Calculated properties

Calculations on a surface Pt atom (bonded to 9 Pt, and to As of the adsorbate; 0.1 Å above the adsorbate-free surface's top heavy atom; one of 2 alike) beside reacted AsH3 (split into As (on Pt) and 3 × H (on Pt)) on adsorbate-free Pt (111) facet (adsorbed at a surface density of 0.94 × 10¹⁴ per cm²) with RPBE ΔSCF on r2SCAN+rVV10 geometries (remark: its lab check passed, but had no case like this; other products may be lower) yield a Pt 4f7/2 core-level binding energy relative to EF (calibrated against one experimental peak) of 71.33 eV and a Pt 4f7/2 binding energy shift relative to the substrate peak of 0.27 eV.